{"formula": "VW2CN2", "sg": "P-6m2, #187", "case": "(11-20) surface, 5.7-Å-thick slab", "xc": "DFT-r2SCAN", "calculated band gap [eV]": 0.00}
{"formula": "ordered MgGa0.5Al1.5O4", "sg": "R3m, #160", "xc": "WC", "calculated band gap [eV]": 3.48}